{"formula": "decomposition of (CH3)2NNH2* to CH3N(CH2)NH2* + H* over Ru(0001) in the presence of coadsorbed cyclopentadienyl (Cp) at 1.9 nm⁻²", "case": "in-plane cell area 1.59 nm²", "xc": "rev-vdW-DF2", "dTS(C-H), breaking bond [Å]": 1.43, "ν_imag of the transition state (magnitude, slab frozen) [cm^-1]": 953, "Q_ads^TS (Bader, net) [e]": -0.04, "E_ZPE(TS) − E_ZPE(IS) [eV]": -0.15}
{"formula": "surface reaction CHC_ads → C2_ads + H_ads on tetragonal MoSi2(110) terminated by both Mo and Si atoms", "xc": "rev-vdW-DF2", "dTS(C-H), breaking bond [Å]": 1.63, "ν_imag of the transition state (magnitude, slab frozen) [cm^-1]": 1027, "Q_ads^TS (Bader, net) [e]": -1.83, "E_ZPE(TS) − E_ZPE(IS) [eV]": -0.15}
{"formula": "reaction Ru(dmbd)(CO)3* → Ru(CH3C(CH)C(CH2)CH3)(CO)3* + H* on Al/Ru-terminated RuAl(110)", "case": "dmbd: 2,3-dimethylbutadiene", "xc": "rev-vdW-DF2", "dTS(C-H), breaking bond [Å]": 1.56, "ν_imag of the transition state (magnitude, slab frozen) [cm^-1]": 822, "Q_ads^TS (Bader, net) [e]": -2.11, "E_ZPE(TS) − E_ZPE(IS) [eV]": -0.13}